First-principles data

Formula  Symmetry  Functional  Remark  Top optical phonon [cm-1]
AgHg<sub>3</sub>Cl<sub>3</sub>  P4/mmm, no. 123  HSEsol  without LO-TO splitting  283
ScAlTiO<sub>5</sub>  Amm2, no. 38  r2SCAN  without LO-TO splitting  797